First-principles data

r2SCAN gives As2CoU [P4/nmm] a states at Fermi level with spin-orbit coupling of 0.59 per eV per atom.

r2SCAN with HSE06 band edges predicts that a hydrogen interstitial defect in AlInN2 [Pmc21] has a transition level above valence band (+1/0) of 2.48 eV and a transition level below conduction band (+1/0) of 0.03 eV.

r2SCAN+rVV10 gives H6K2O6Pt [P-3] a nearest neighbours (O–H) of 0.98 Å, a nearest neighbours (Pt–O) of 2.03 Å and a nearest neighbours (K–O) of 2.73 Å.

HSE06 gives the (010) surface of silver thiocyanate (AgSCN) [C2/c] (S-terminated, with C beneath, from the bulk band edges) an ionization energy of 6.61 eV.